Q: What does r2SCAN on r2SCAN+rVV10 geometries give for a surface O atom (bonded to 3 Hf, and to B of the adsorbate; 2.7 Å below the adsorbate-free surface's top heavy atom) beside intact adsorbed BF3 on F/a-HfO$_2$ at 6.7 F atoms nm⁻² (surface coverage 0.84 nm⁻²) (remark: one small patch, and a learned potential made the glass; the surface is metastable, as it has a lower form)?
A: The Bader charge on O in the ground state is -1.47 e and the net Bader charge of the core-ionized oxygen atom, core-hole charge included is -0.87 e.

Task: estimate the r2SCAN on r2SCAN+rVV10 geometries result for a surface O atom (bonded to Si; 2.8 Å below the adsorbate-free surface's top heavy atom) beside adsorbed atomic F on hydroxylated α-cristobalite SiO$_2$(101) (single silanols, 4.9 OH/nm²) (surface coverage 0.61 nm⁻²) (remark: at best metastable, as a reacted form is lower; a bond of the surface opens; less sure, as electrons probably drifted into a level that the hole pulls down).
Answer: net Bader charge of the core-ionized oxygen atom, core-hole charge included -0.78 e and on-site spin magnetic moment μ$_s$ of O (XPS final state, with core hole) 0.12 Bohr magnetons

Q: What does r2SCAN on r2SCAN+rVV10 geometries give for a surface O atom (bonded to H and 2 La; accepting an H bond from N; 0.1 Å above the adsorbate-free surface's top heavy atom) beside intact adsorbed aniline on (0001)-oriented hexagonal La$_2$O$_3$ with a hydroxylated surface carrying 10.0 OH sites per nm² (surface coverage 0.83 nm⁻²) (remark: one of several forms of this termination; the surface is metastable, as it has a lower form; a bond of the surface opens; a little less sure, as it converged slowly)?
A: The net Bader charge of the core-ionized oxygen atom, core-hole charge included is -0.82 e.

Q: What does r²SCAN give for Al on Zr's site next to Al on Zr's site in monoclinic ZrO2 (space group P21/c) (charge -2)?
A: The partial charge q from Bader analysis of one O atom 2.9 Å away from the defect center, the lower in signed value of 2 types there is -1.45 e, the q$_{Bader}$(O) for one atom 2.9 Å from the defect center (higher of 2 distinct values at this distance) is -1.37 e, the QTAIM charge of a single O atom 3.0 Å away from the defect centre is -1.42 e, the QTAIM charge of a single O atom 3.4 Å away from the defect centre is -1.30 e, the q$_{Bader}$(O) at 3.8 Å from the defect centre (mean of 2 atoms, lower-valued of 2 distinct sets there) is -1.44 e and the q$_{Bader}$(O) for one atom 3.8 Å from the defect center (higher of 2 distinct values at this distance) is -1.38 e.